Computed values

BaLa8Co4 (space group I4/m, no. 87) by r2SCAN meta-GGA => B0 29 GPa